Simulation summary

At the HSE06 level, tetragonal AlNdLi2O4 [No. 121] shows an E_form of -2.8 eV per atom. According to the study of a defect in HSE06 (with r2SCAN+rVV10's lattice and size correction), the point defect Sb_Te in cubic CdMg3Te4 [No. 215] has a depth of the defect donor level from the conduction band edge (HSE06 hybrid functional) of 2.16 eV, a defect acceptor charge transition level (CTL) relative to EV from the HSE06 hybrid functional of 0.92 eV and a deepest defect energy level above the VBM or below the CBM, whichever is closer (DFT-HSE06) of 0.92 eV. According to r2SCAN, the (001) facet of orthorhombic Sc5As2S [No. 62] has a surface energy γ of 1.2 J/m^2. At the the study of a defect (r2SCAN, against HSE06's band edges) level, the point defect Ni_Cu in monoclinic Cu2K4Te2S [No. 15] shows a defect formation energy for a midgap Fermi level, minimized over the allowed atomic chemical potentials of 0.84 eV.